{"formula": "reaction Ru(CH2CHCH2)2(cod)* → Ru(CH2CHCH2)(CH2CCH2)(cod)* + H* on Ru(0001) precovered with 1.9 CH2CHCH2 per nm²", "case": "1.59 nm² cell, cod: 1,5-cyclooctadiene", "xc": "RPBE//rev-vdW-DF2", "remark": "any barrier to entering the layer is left out", "energy of the activated complex relative to the reactant in the gas phase [eV]": 1.51}
{"formula": "Mo(acac)3* → Mo(acac)2* + acac* on CO-modified Mo(110) (CO coverage 8.0 nm⁻²)", "case": "1.75 nm² cell, acac: acetylacetonate", "xc": "r²SCAN+rVV10//rev-vdW-DF2", "remark": "the same calculation in rev-vdW-DF2 missed its lab check on clean surfaces' barriers; a lower path may have been missed; any barrier to entering the layer is left out", "energy of the activated complex relative to the reactant in the gas phase [eV]": -2.75}